First-principles data

r²SCAN+rVV10 gives AlCl3 adsorbed on bare IrO2(110) (coverage 0.83 per nm², intact) (remark: partly dissociated, with a bond stretched by over 18%; the thin slab distorts) a deformation energy of the surface of 0.85 eV, a deformation energy of the adsorbate of 3.09 eV, an interaction energy of the deformed adsorbate and surface of -8.21 eV, a nonlocal dispersion term of the adsorption energy of -0.54 eV, a zero-point energy change on adsorption of 0.04 eV and a highest harmonic wavenumber of the adsorbate of 613 cm-1.

r²SCAN+rVV10 gives W(NtBu)2(NMe2)2 adsorbed on Si(100)-(2×1), with one H on each dimer atom (adsorbed without dissociation, 0.42/nm²) a deformation energy of the surface of 0.01 eV, a deformation energy of the adsorbate of 0.03 eV, an interaction energy of the deformed adsorbate and surface of -0.72 eV and a nonlocal dispersion term of the adsorption energy of -0.57 eV.

r²SCAN+rVV10 predicts that N2 on bare θ-phase TaN(0001) terminating in Ta (adsorbed without dissociation, 1.12/nm²) (remark: the surface is metastable, as it has a lower form) has a deformation energy of the surface of 0.32 eV, a deformation energy of the adsorbate of 3.29 eV, an interaction energy of the deformed adsorbate and surface of -6.74 eV, a nonlocal dispersion term of the adsorption energy of -0.22 eV, a zero-point energy change on adsorption of 0.04 eV and a highest harmonic wavenumber of the adsorbate of 1011 cm-1.

r²SCAN+rVV10 predicts that CH3F on α-cristobalite SiO2(101) with 2.4 trimethylsiloxy and 2.4 OH groups per nm² (adsorbed without dissociation, 0.61/nm²) (remark: one of several forms of this termination) has a deformation energy of the surface of 0.05 eV, a deformation energy of the adsorbate of 0.00 eV, an interaction energy of the deformed adsorbate and surface of -0.48 eV, a nonlocal dispersion term of the adsorption energy of -0.19 eV, a zero-point energy change on adsorption of 0.04 eV and a highest harmonic wavenumber of the adsorbate of 3147 cm-1.

r²SCAN+rVV10 gives SiMe3F adsorbed on bare TiN(100) (adsorbed without dissociation, 0.86/nm²) a deformation energy of the surface of 0.03 eV, a deformation energy of the adsorbate of 0.06 eV, an interaction energy of the deformed adsorbate and surface of -0.87 eV and a nonlocal dispersion term of the adsorption energy of -0.40 eV.

r²SCAN+rVV10 gives HI on clean anatase TiO2(101) (adsorbed without dissociation, 0.86/nm²) (remark: at best metastable, as a reacted form is lower in r2SCAN+rVV10) a deformation energy of the surface of 0.11 eV, a deformation energy of the adsorbate of 0.02 eV, an interaction energy of the deformed adsorbate and surface of -0.67 eV, a nonlocal dispersion term of the adsorption energy of -0.20 eV, a zero-point energy change on adsorption of 0.04 eV and a highest harmonic wavenumber of the adsorbate of 1814 cm-1.

r²SCAN+rVV10 predicts that iPrOH adsorbed on W(110), with half a layer of O in threefold hollows (2×1) (adsorbed without dissociation, 0.88/nm²) has a deformation energy of the surface of 0.25 eV, a deformation energy of the adsorbate of 0.09 eV, an interaction energy of the deformed adsorbate and surface of -1.45 eV and a nonlocal dispersion term of the adsorption energy of -0.39 eV.

r²SCAN+rVV10 predicts that AlH3(NMe3) adsorbed on Ir(111), with a quarter layer of O in fcc hollows (2×2) (coverage 0.98 per nm², intact) (remark: at best metastable, as a reacted form is lower in r2SCAN+rVV10) has a deformation energy of the surface of 0.01 eV, a deformation energy of the adsorbate of 0.09 eV, an interaction energy of the deformed adsorbate and surface of -0.69 eV and a nonlocal dispersion term of the adsorption energy of -0.44 eV.